Computed values

H-decorated In vacancy near the interface of amorphous HfO$_{2}$ on amorphous In$_{2}$O$_{3}$ (3.0 Å into the a-In$_{2}$O$_{3}$ from interface 1) was studied in r2SCAN (remark: one site in one model; shallow levels aren't counted; includes a wider rearrangement of the stack; a broken-symmetry spin state; its depth differs with its charge), where its stable charge with the Fermi level at the VBM of amorphous In2O3 equals 4 e and its stable charge with the Fermi level at the CBM of amorphous In2O3 equals -2 e.